## adsorbate-free Co(0001), surface Co atom (bonded to H and 9 Co, and to C of the adsorbate; 0.1 Å above the adsorbate-free surface's top heavy atom) beside reacted RuCp2 (split into C10H9Ru (on Co) and H (on Co)), surface coverage 1.19 nm⁻²
PBEsol ΔSCF on r2SCAN+rVV10 geometries results
remark: its lab check passed, but had no case like this; other products may be lower; about the mean of a spin-split line
Co 2p3/2 BE shift from the substrate signal: -0.22 eV

## clean CoSi$_2$(111) with the surface stacking sequence Si/Co/Si, surface Co atom (bonded to 7 Si, and to Ti of the adsorbate; 0.6 Å below the adsorbate-free surface's top heavy atom) beside intact adsorbed Ti(NMe2)4, surface coverage 0.91 nm⁻²
PBEsol ΔSCF on r2SCAN+rVV10 geometries results
remark: its lab check passed, but had no case like this
Co 2p3/2 BE shift from the substrate signal: -0.19 eV